DFT results

PbGe7 in Amm2 by PET-MAD-S 1.6 (machine-learned potential) => minimum optical phonon frequency ω<sub>min</sub> at the Γ point (imaginary modes negative) 32.08 1/cm